DFT results

At the r2SCAN level, Ge1 Pt3 Y1 (space group P4mm) shows a theoretical E$_g$ of 0.00 eV. At the r2SCAN+U+rVV10 level, I8 Mn2 Pb1 Rb1 (space group P$\bar{3}$) shows a theoretical E$_g$ of 0.00 eV. At the r2SCAN+rVV10 level, Cl1 Cu1 Ga1 I3 (space group P1) shows a theoretical E$_g$ of 2.15 eV. At the HSE06 level, Mg1 Pd5 Te1 (space group P4/mmm) shows a theoretical E$_g$ of 0.00 eV. At the r2SCAN level, YNiSn2 (space group Cmcm) shows a theoretical E$_g$ of 0.00 eV. At the r2SCAN+U level, Na3 O8 V3 (space group C2/m) shows a theoretical E$_g$ of 1.53 eV. According to HSE06, Ag5 Cu3 O16 P4 (space group C2/c) has a theoretical E$_g$ of 0.68 eV. At the r2SCAN+rVV10 level, Cs8OCl3F3 (space group R-3m) shows a theoretical E$_g$ of 2.09 eV. According to HSE06, Gd1 Hg1 Rb1 Se3 (space group Cmcm) has a theoretical E$_g$ of 2.24 eV. According to r2SCAN, Co2 La4 Ni5 (space group P2/m) has a theoretical E$_g$ of 0.00 eV. At the HSE06 level, RaO (space group Fm-3m) shows a theoretical E$_g$ of 3.12 eV. At the r2SCAN level, Au2 Th1 (space group P6/mmm) shows a theoretical E$_g$ of 0.00 eV. According to HSE06, Cu1 F6 Fr2 Tl1 (space group Fm$\bar{3}$m) has a theoretical E$_g$ of 2.03 eV. According to HSE06, Ca2 Ni2 Sn1 (space group Cmmm) has a theoretical E$_g$ of 0.00 eV. At the HSE06 level, Co1 K2 S4 Ti1 (space group Fddd) shows a theoretical E$_g$ of 2.73 eV. At the HSE06 level, C$_{10}$H$_{12}$FNO$_3$ (space group P2$_1$) shows a theoretical E$_g$ of 5.01 eV.